Crystal, Symmetry, System, Method, Volume [Å³/atom]
Ti3HfO8, No. 3, (001)-plane biaxial strain: +3%, PET-OMAD-S+D3(BJ) (machine-learned potential), 10.8